Simulation summary

| Crystal | System | Theory | Si-Sb Wiberg bond order (bond to the leaving group) | Intrinsic atomic orbital charge on the central Si [e] | Intrinsic atomic orbital charge on the leaving Sb [e] | Si-O Wiberg bond order (forming bond) |
|---|---|---|---|---|---|---|
| the transition state in the aqueous oxidation of the Si-Sb bond of SiH2(OH)-SbH2 (a cluster model of antimony-doped silicon) by ClO⁻ | 3 further explicit waters, etchant at 1 mol/L, one-step oxidation; at this point: Si-O forms, Sb-O forms, Si-Sb breaks and O-Cl breaks | ωB97M-V/SMD//B3LYP-D4 | 0.90 | 0.90 | 0.11 | 0.26 |